Computed values

Ge2SSe3, neutral vacant Se site (site 1 of 3) in a sheet, 36-atom simulation cell, with respect to the elemental phases
functional: PBE+D3
remark: doubtful: it includes the strain energy of another functional's geometry
formation energy E_f: 0.08 eV

Ga3P2As (I-4m2, no. 119), (100) face, 3.9 Å thick
functional: PBE
valence band maximum below the vacuum level: 5.23 eV

In4GaP5 (R3m, no. 160), Si replacing P (site 4 of 5), dopant: Si, 20%
functional: PBEsol
a-axis lattice constant: 4.109 angstrom
c lattice constant: 50.67 angstrom
mean distance between the dopant and its 4 nearest neighbours: 2.508 angstrom
change in average atomic volume: 1.509 %

Bi4Sb4S6Te5Se (Pm, no. 6)
functional: r2SCAN+D3(BJ)
calculated electronic band gap: 0.66 eV

TaNb3S8 (Cmmm, no. 65), (100) face, 12.7 Å thick
functional: r²SCAN
vacuum work function: 5.07 eV

Si2CGe (P3m1, no. 156), (11-20) face, 3.5 Å thick
functional: PET-OMAD-S (machine-learned potential)
specific surface energy: 0.60 J/m^2

Cd3Ga2SnO8 (Cm, no. 8)
functional: LDA
a-axis lattice constant: 18.00 angstrom
unit cell dimension b: 3.316 angstrom
c lattice constant: 5.892 angstrom
conventional unit cell angle β: 97.10 degrees

Ga4Al3InSb8 (R3m, no. 160)
functional: SevenNet-l3i5 (machine-learned potential)
v_t (polycrystal): 1.858 km s⁻¹
Debye temperature (elastic): 196.9 K

SnGeS3Se (C2/m, no. 12), As replacing S (next to 1 Ge and 2 Sn), substituted fraction x = 1/12
functional: r²SCAN
a-axis lattice constant: 12.60 angstrom
unit cell dimension b: 7.063 angstrom
c lattice constant: 7.498 angstrom
mean distance between the dopant and its 3 nearest neighbours: 2.631 angstrom
change in average atomic volume: 1.082 %

InGaS2 (R3m), sheet, 2 layers
functional: r2SCAN+rVV10
remark: doubtful
electron affinity (EA): 4.09 eV

CoNiSi2 (Pmn21), (100) surface, 9.5 Å film
functional: PW91
remark: doubtful: it includes the strain energy of another functional's geometry
specific surface energy: 1.95 J/m^2

GaTe (R3m), sheet, 1 layer
functional: PBE+D3(BJ)
valence band maximum below the vacuum level: 5.33 eV
expt.: GaTe (C2/m): ionisation energy = 4.95 eV

MgZnO2 (R-3m), (11-20) surface, 9.1 Å film
functional: PBE0@PBE
calculated electronic band gap: 3.51 eV
expt.: Mg0.5Zn0.5O (alloy): band gap = 4.5 eV (film)

Sb4Se3Te3 (C2/m, no. 12), ultrathin sheet, 1 ML
functional: PBE+D3(BJ)
electron affinity (EA): 4.46 eV

fluorite cadmium(II) fluoride (Fm-3m, no. 225), (111) face, 12.7 Å thick
functional: PBE
electron affinity (EA): 5.26 eV
expt.: CdF2 (fluorite, Fm-3m): electron affinity = 4 eV (single crystal, photoemission yield)

ε-Ag3Sn (Pmmn, no. 59), (100) face, 7.1 Å thick
functional: r²SCAN
vacuum work function: 4.45 eV